Calculated properties

At the r²SCAN on r²SCAN+rVV10 geometries level, a surface W atom (bonded to 10 W, and to C of the adsorbate; level with the adsorbate-free surface's top heavy atom) beside reacted SiMe2(NMe2)2 (split into C5H15N2Si (on W) and CH3 (on W)) on bare W(110) (coverage 0.88 per nm²) (remark: other products may be lower) shows a ground-state q_Bader(W) of 0.23 e and a Bader charge of W with the core hole (hole charge included) of -0.36 e.